Calculated properties

SrOsO3 [Pm-3m]; DFT-r2SCAN; optical transmission window width above the lowest-energy plasmon 1.97 eV; width of the photon-energy range with indefinite permittivity 0.63 eV; chroma C* 40; perceptual lightness L* 59; a* -7; CIELAB yellow-blue coordinate b* 39
O3-type NaTiS2; DFT-r2SCAN; optical transmission window width above the lowest-energy plasmon 0.82 eV; width of the photon-energy range with indefinite permittivity 0.45 eV; chroma C* 9; perceptual lightness L* 52; a* -3; CIELAB yellow-blue coordinate b* -8
Na5O2 [R-3m]; r2SCAN+rVV10; optical transmission window width above the lowest-energy plasmon 0.14 eV; width of the photon-energy range with indefinite permittivity 1.07 eV; chroma C* 6; perceptual lightness L* 49; a* -3; CIELAB yellow-blue coordinate b* -5
Pd-Au-Al compound PdAuAl4 [I41/amd]; DFT-r2SCAN; optical transmission window width above the lowest-energy plasmon 0.00 eV; width of the photon-energy range with indefinite permittivity 0.00 eV; chroma C* 61; perceptual lightness L* 89; a* -1; CIELAB yellow-blue coordinate b* 60